First-principles data

diamond cubic Si (Fd-3m), Zn on Si's site next to interstitial Ni, charge -1, spin 1/2, about Cs symmetry, nucleus: Si with 1 Ni at 2.32 Å, 3 Si at 2.33 to 2.36 Å and 1 Zn at 2.52 Å, 2.32 Å from the atom with the most spin, mean of 2 alike by r2SCAN on HSE06 geometries (remark: the isotropic part lacks core polarization) → A_iso(²⁹Si) -39.9 MHz, anisotropic ²⁹Si hyperfine constant b (A∥ = a + 2b) -16.9 MHz
beta-Si3N4 (P63/m), Os on Si's site, charge -1, spin 1/2, about Cs symmetry, nucleus: Si with 4 N at 1.68 to 1.76 Å, 2.97 Å from the atom with the most spin, mean of 2 alike by r2SCAN on HSE06 geometries (remark: the isotropic part lacks core polarization) → A_iso(²⁹Si) -24.6 MHz, anisotropic ²⁹Si hyperfine constant b (A∥ = a + 2b) -1.16 MHz
zinc-blende Si₀.₅Ge₀.₅, Fe replacing Si, an ordered alloy, charge -1, spin 5/2, about Td symmetry, nucleus: Si with 4 Ge at 2.39 to 2.40 Å, 7.85 Å from the atom with the most spin, mean of 12 alike by r2SCAN on HSE06 geometries (remark: the ground state is unsure; the isotropic part lacks core polarization) → A_iso(²⁹Si) -1.47 MHz, anisotropic ²⁹Si hyperfine constant b (A∥ = a + 2b) -0.27 MHz
zircon-type HfSiO₄, F replacing O paired with B replacing Si, charge -1, spin 1/2, about Cs symmetry, nucleus: Si with 4 O at 1.65 to 1.70 Å, 2.55 Å from the atom with the most spin by hybrid DFT (HSE06) (remark: this charge is never the stable one; the isotropic part lacks core polarization) → A_iso(²⁹Si) -125 MHz, anisotropic ²⁹Si hyperfine constant b (A∥ = a + 2b) -16.1 MHz
3C-SiC (F4̄3m, no. 216), Ni replacing Si, 3C polytype, charge +1, spin 1/2, about C3v symmetry, nucleus: Si with 4 C at 1.87 to 1.91 Å, 3.08 Å from the atom with the most spin, mean of 6 alike by r2SCAN on HSE06 geometries (remark: the isotropic part lacks core polarization) → A_iso(²⁹Si) -2.23 MHz, anisotropic ²⁹Si hyperfine constant b (A∥ = a + 2b) -0.29 MHz
alpha-quartz SiO₂ (P3₂21, no. 154), S replacing O paired with P replacing Si, charge 0, spin 1/2, about C1 symmetry, nucleus: Si with 3 O at 1.61 to 1.62 Å and 1 S at 2.06 Å, 3.32 Å from the atom with the most spin by DD-PBE0 on HSE06 geometries (remark: this charge is never the stable one; the isotropic part lacks core polarization) → A_iso(²⁹Si) -9.24 MHz, anisotropic ²⁹Si hyperfine constant b (A∥ = a + 2b) -1.69 MHz
ferroelectric orthorhombic HfO₂, Ta replacing Hf paired with Si replacing Hf, charge -2, spin 1/2, about C1 symmetry, nucleus: Si with 3 O at 1.75 to 1.83 Å, part of the defect, 3.6 Å from the atom with the most spin by r2SCAN on HSE06 geometries (remark: the electron may be partly the host's own; the isotropic part lacks core polarization) → A_iso(²⁹Si) 1.28 MHz, anisotropic ²⁹Si hyperfine constant b (A∥ = a + 2b) -0.56 MHz
monoclinic ZrO2 (P21/c), Si on Zr's site next to interstitial O, charge +1, spin 1/2, about C1 symmetry, nucleus: Si with 6 O at 1.73 to 1.87 Å, part of the defect, 1.85 Å from the atom with the most spin by DD-PBE0 on HSE06 geometries (remark: the isotropic part lacks core polarization) → A_iso(²⁹Si) 15.7 MHz, anisotropic ²⁹Si hyperfine constant b (A∥ = a + 2b) -0.45 MHz
alpha-Al₂O₃ (R3̄c, no. 167), Si replacing Al paired with Cl replacing O, charge +1, spin 1/2, about C1 symmetry, nucleus: Si with 3 O at 1.68 to 1.73 Å and 1 Cl at 2.38 Å, part of the defect and with the most spin by r2SCAN on HSE06 geometries (remark: this charge is never the stable one; the isotropic part lacks core polarization) → A_iso(²⁹Si) -2236 MHz, anisotropic ²⁹Si hyperfine constant b (A∥ = a + 2b) -51.5 MHz
Si2N2O (Cmc21), B on Si's site next to N on O's site, charge +1, spin 1/2, about C1 symmetry, nucleus: Si with 4 N at 1.66 to 1.77 Å, 1.75 Å from the atom with the most spin by hybrid DFT (HSE06) (remark: the isotropic part lacks core polarization) → A_iso(²⁹Si) 30.1 MHz, anisotropic ²⁹Si hyperfine constant b (A∥ = a + 2b) 2.05 MHz
ZrSiO4 (I41/amd), F on O's site next to Y on Zr's site, charge +1, spin 1/2, about C1 symmetry, nucleus: Si with 4 O at 1.62 to 1.66 Å, 3.03 Å from the atom with the most spin by hybrid DFT (HSE06) (remark: the isotropic part lacks core polarization) → A_iso(²⁹Si) 12.4 MHz, anisotropic ²⁹Si hyperfine constant b (A∥ = a + 2b) -0.54 MHz
diamond (C), substitutional Si dopant paired with a substitutional Be dopant, charge -1, spin 1/2, about C3v symmetry, nucleus: Si with 3 C at 1.75 Å and 1 Be at 1.86 Å, part of the defect and with the most spin by DD-PBE0 on HSE06 geometries (remark: the isotropic part lacks core polarization) → A_iso(²⁹Si) -574 MHz, anisotropic ²⁹Si hyperfine constant b (A∥ = a + 2b) -59.8 MHz